Ru(chd)(CO)3 adsorbed on Ru(0001) precovered with 1.3 chd per nm², 1.59 nm² cell, chd: 1,3-cyclohexadiene by rev-vdW-DF2 (remark: the search may have missed a lower arrangement of the layer) → shortest ruthenium-ruthenium bond from adsorbate to surface 2.77 Å, shortest adsorbate-to-substrate C–Ru bond distance 2.12 Å, shortest adsorbate-to-substrate O–Ru bond distance 2.15 Å, d_max(Ru-C) within the adsorbate 2.25 Å, d_max(C-C) within the adsorbate 1.54 Å, d_max(C-O) within the adsorbate 1.27 Å